Computed values

* rhombohedral Zn₂SnGeO₆ [R3], +2% uniaxial strain along [0001], other dimensions held: rigid-ion Morse (force field) strain energy Es 3.222 meV/atom, uniaxial normal stress (compression negative) 4.818 GPa
* hexagonal Li₄CuAsF₃ [P6/mmm], +2.25% uniaxial strain along [0001]: DFT (PBEsol) (remark: doubtful: the cell may not be fully relaxed) strain energy Es 1.707 meV/atom, uniaxial normal stress (compression negative) 2.191 GPa
* trigonal In₃GaAl₂N₆ [P3m1], -1% uniaxial strain along [0001]: MACE-MPA-0+D3(BJ) (machine-learned potential) strain energy Es 0.957 meV/atom, uniaxial normal stress (compression negative) -2.290 GPa
* orthorhombic CdZn₂O₃ [Cmc2₁], -2% biaxial strain in the (001) plane: MACE-MPA-0 (machine-learned potential) strain energy Es 5.759 meV/atom, average in-plane stress (tensile positive) -3.407 GPa